First-principles data

formula, symmetry, system, method, remark, calculated Eg [eV]
CuAsSe, Pnma, "(100) surface, 17.4 Å film", HSE06, doubtful, 0.24
yttrium telluride (Y₅Te), No. 123, "(1 1 0) slab, 8.0-Å-thick slab", r2SCAN+D3(BJ), -, 0.00